| Crystal | Space group | experiment | Theory | Shear modulus [GPa] | Young's modulus [GPa] | Poisson ratio | Density [g/cm³] | Hydrostatic bulk modulus [GPa] | Universal anisotropy index |
|---|---|---|---|---|---|---|---|---|---|
| Hf2Ti2Al3 | P6/mmm, hexagonal | - | r²SCAN | 97.4 | 231 | 0.19 | 7.21 | 123 | 0.02 |
| Ca3LaB24 | Cmmm, orthorhombic | - | r²SCAN | 105 | 258 | 0.24 | 3.04 | 162 | 2.4 |
| ScTi4Zn5 | P4/mmm, tetragonal | - | r²SCAN | 50.0 | 130 | 0.30 | 5.86 | 108 | 5.3 |
| SrGa2As2O7 | R32 | - | r²SCAN | 21.8 | 59.2 | 0.36 | 4.18 | 66.1 | 2.0 |
| BaF3 | Pmmn, orthorhombic | - | r²SCAN | 17.2 | 47.1 | 0.37 | 4.84 | 57.5 | 1.0 |
| TiIr2Al8 | Immm, orthorhombic | - | r²SCAN | 89.8 | 223 | 0.24 | 6.38 | 141 | 0.27 |
| La2AgSi3 | Fmmm | - | r²SCAN | 59.0 | 145 | 0.23 | 5.75 | 86.9 | 0.17 |
| Mg12RuZn6 | R-3, rhombohedral | - | r²SCAN | 26.2 | 67.6 | 0.29 | 3.67 | 53.0 | 1.3 |
| Sc4Rh2PtAu | R-3m, rhombohedral | - | r²SCAN | 40.1 | 110 | 0.37 | 9.18 | 139 | 0.39 |
| Ni5PtSn2 | I4/mmm | - | r²SCAN | 86.7 | 226 | 0.30 | 11.3 | 192 | 0.26 |
| CoTi2S4 | C2/m, monoclinic | - | r²SCAN | 60.4 | 146 | 0.21 | 4.12 | 82.2 | 0.23 |
| Y3Zr2Zn3 | Immm, orthorhombic | - | r²SCAN | 42.1 | 106 | 0.26 | 5.89 | 72.6 | 0.45 |
| ScCoNiB2 | I-4m2 | - | r²SCAN | 153 | 373 | 0.21 | 6.09 | 216 | 0.31 |
| Ti2GaAl5 | Pbam | - | r²SCAN | 74.3 | 184 | 0.24 | 4.05 | 116 | 0.06 |
| Ni2AgZn3 | P4/mmm | - | r²SCAN | 47.7 | 128 | 0.35 | 9.04 | 138 | 2.0 |
| Sn3(PO4)2 | P21/c | Sn3(PO4)2 (amorphous): density 3.823 g/cm³ (290 K) | r²SCAN | 12.0 | 28.6 | 0.19 | 4.03 | 14.7 | 0.46 |
| SmPtGe | Pnma, orthorhombic | - | r²SCAN | 56.9 | 148 | 0.30 | 11.5 | 121 | 0.26 |
| Y2NiTiO6 | P2_1/c, monoclinic | - | r²SCAN+U | 89.8 | 233 | 0.30 | 5.62 | 189 | 0.12 |
| La3Ni2Cu4 | C2/m, monoclinic | - | r²SCAN | 12.1 | 34.6 | 0.43 | 7.25 | 74.8 | 1.6 |
| Hf4CuZn | P4/mmm, tetragonal | - | r²SCAN | 62.1 | 159 | 0.28 | 12.2 | 123 | 0.69 |
| YAgBi2 | P4/nmm, tetragonal | - | r²SCAN+rVV10 | 27.2 | 71.7 | 0.32 | 9.84 | 64.6 | 0.65 |
| Ba2Au2BiSb | P-6m2 | - | r²SCAN+rVV10 | 28.5 | 71.7 | 0.26 | 8.79 | 46.0 | 0.33 |
| CoNiAs4 | P2/m, monoclinic | - | r²SCAN | 86.5 | 213 | 0.23 | 7.29 | 132 | 1.1 |
| La4As2TeSe | P2/m, monoclinic | - | r²SCAN+rVV10 | 38.5 | 97.5 | 0.26 | 6.27 | 69.2 | 1.7 |